Computed values

dissociation of adsorbed CoH(PF₃)₄ into adsorbed Co(PF₃)₄ and H on Co/Si-terminated CoSi(100) with 20.5 preadsorbed Co atoms per nm², cell cross-section 1.56 nm^2
functional: rev-vdW-DF2
TS Co···H distance (bond cleavage): 1.81 Å
magnitude of the imaginary frequency at the transition state in the rigid-slab approximation: 85 cm^-1
Q_ads^TS (Bader, net): -0.50 e
ΔZPE‡ (forward): -0.04 eV